{"compound": "BiLiTeO₆", "space_group": "Imma, no. 74", "method": "DFT-r2SCAN", "electron effective mass m* [m_e]": 0.37}
{"compound": "Al₂Ge₂O₅", "space_group": "P3̄m1, no. 164", "method": "rVV10", "volume per atom [Å^3/atom]": 11}